Compound	Space group	System	Method	Remark	Result
CaPS3	R-3	two-dimensional structure, 2 layers	HSE06+D3	-	avg. NN distance r_NN 2.185 angstrom; thickness t measured between outermost atomic centres 9.995 angstrom; average layer spacing d_avg 6.667 angstrom
Mg2SiO4	P-3m1	point defect Be_Si, 1 in 6	HSE06	doubtful: the run may have ended in a false, metastable or unconverged electronic or spin state	ΔE_sub 7.38 eV
Cd3Zn2S4Te	C2	point defect Au_Cd (site 1 of 3), 1 in 9	r2SCAN+D3(BJ)	doubtful	total magnetization of the cell 0.500 μB; largest local spin magnetic moment μ_spin 0.096 μB
L12 TiAl3	Pm-3m	Sn substituting for Ti, 1 in 8	GGA-PBEsol	-	density of electronic states g(E) within roughly 0.4 eV on either side of the Fermi level 0.566 states/eV per atom
Mg5CdSSe5	P31m	-	PBEsol+D3(BJ)	-	effective mass of electrons 0.18 m_0
TaV2W3	P4/mmm	-	r2SCAN-L	-	density of electronic states g(E) within roughly 0.4 eV on either side of the Fermi level 0.851 states/eV per atom
InSbSe	Pm	two-dimensional structure, 2 layers	r2SCAN+D3(BJ)	doubtful	E_vac − E_VBM 4.83 eV
CaYPd6	P-6m2	-	HSE12s	-	density of electronic states g(E) within roughly 0.4 eV on either side of the Fermi level 0.254 states/eV per atom
Al6As5Sb	C222	point defect v_As^× (site 2 of 3), 24-atom cell, from the pure elements	GAM	doubtful: it includes the strain energy of another functional's geometry	E_form 3.42 eV
Ti2Mo2Ru	I4/mmm	point defect Zr_Ti, 1 in 10	r²SCAN	-	lattice constant a 3.121 angstrom; c lattice constant 15.80 angstrom; avg. dopant–NN distance (14 neighbors) 2.930 angstrom; ΔV/V (per-atom volumes) 1.538 %
RhNi4Al5(101) surface	P4/mmm	8.5 Å film	HSE03	-	density of electronic states g(E) within roughly 0.2 eV on either side of the Fermi level 0.302 states/eV per atom
TaNbCo5Ni	P4/mmm	point defect Nb_Co^× (next to 6 Co, 2 Nb, 2 Ni and 2 Ta), 32-atom cell	r²SCAN	-	average outward displacement of the defect's nearest neighbors 0.080 angstrom; maximum host-atom displacement Δr_max 0.149 angstrom